{"compound": "Mn6SbO12", "space_group": "R-3", "method": "r2SCAN+U", "Mn-site μ_spin magnitude (incl. SOC) [μ_B]": 3.32, "net spin magnetisation including spin-orbit coupling [μB per formula unit]": 22.99}
{"compound": "SnHfGe₂O₇", "space_group": "C2", "method": "r2SCAN meta-GGA", "electric field gradient V_zz at Hf [×10²¹ V/m²]": -18.5, "η of the EFG at Hf": 0.08, "absolute value of the nuclear quadrupole coupling constant of hafnium [MHz]": 1509, "highest nuclear quadrupole resonance frequency of hafnium [MHz]": 323, "electric field gradient V_zz at Sn [×10²¹ V/m²]": 15.6, "η of the EFG at Sn": 0.64}
{"compound": "Dy3SnC", "space_group": "Pm-3m", "system": "119Sn Mössbauer spectrum", "method": "r2SCAN meta-GGA", "Sn isomer shift δ (vs. CaSnO₃ or SnO₂) [mm/s]": 1.63, "Mössbauer quadrupole splitting of tin [mm/s]": 0.00}
{"compound": "palladium bismuth arsenide PdBiAs₂", "space_group": "C2/m", "method": "r2SCAN meta-GGA", "ρλ along the worst axis [×10⁻¹⁶ Ω m²]": 20.0}